DFT results

When Nb$_{8}$V in I4/mmm is calculated with HSE06, the density of states within about 0.2 eV of the Fermi level is 1.169 states/eV per atom.
We ran LDA on NiAl in P3m1 and found that its density of states within about 0.2 eV of the Fermi level is 0.580 states/eV per atom.
When ordered Cd$_{0.5}$Zn$_{0.5}$Te in Pmc2$_{1}$ (under +3% shear between [100] and [001]) is calculated with r2SCAN (remark: without LO-TO splitting), the top optical phonon is 176 cm-1.
When Ta2AlSn3 in Fmm2 is calculated with PBEsol, the transverse speed of sound in a polycrystal is 2.255 km/s and the elastic Debye temperature is 268.8 K.
As measured, CsN3 (I4/mcm) has a bulk modulus of 18 GPa. We ran LDA on cesium azide (CsN$_{3}$) in R-3m and found that its bulk modulus is 22 GPa.
We ran HISS on La$_{2}$IrCuC in P4/mmm and found that its density of states within about 0.2 eV of the Fermi level is 0.276 states/eV per atom.
We ran PET-OMAD-S (machine-learned potential) on Ag$_{2}$HgZrSTe$_{3}$ in Cm and found that its lowest optical phonon at the zone centre (negative if imaginary) is 18.27 cm⁻¹.
We ran r2SCAN+D3(BJ)-ATM on LuInNb$_{2}$O$_{8}$ in Cm and found that its calculated smallest direct gap is 4.288 eV.